Hf-doped rutile GeO2 (P42/mnm) with 6.25% of the Ge sites substituted (2.2×10²¹ cm⁻³), periodic neutral impurities, r2SCAN lattice of the undoped host, spin-orbit coupling neglected
functional: HSE06 on r²SCAN geometries
remark: not checked against measurements
mean energy of the Hf d level in the conduction band (above the valence band edge): 6.16 eV
bottom of the Hf d level in the conduction band (above the valence band edge): 6.04 eV
top of the Hf d level in the conduction band (above the valence band edge): 6.23 eV
filling of the Hf d level in the conduction band: 0.0 %
share on Hf of the Hf d level in the conduction band: 54 %